When SrRhF6 in R-3 is calculated with PBEsol, the average DOS within approximately ±0.2 eV of the Fermi level is 0.960 states/eV per atom, the near-EF spin polarization is -98.89 %, the Voigt–Reuss–Hill shear modulus is 8.30 GPa, the aggregate Young's modulus Y (VRH) is 15.32 GPa, the elastic stiffness constant C11 is 13.31 GPa and the elastic stiffness constant C12 is -7.61 GPa.
We ran HSE06 on LaHS2 in P21/m (-3% uniaxial strain along [100]) and found that its mean atomic volume is 22.2 Å^3/atom.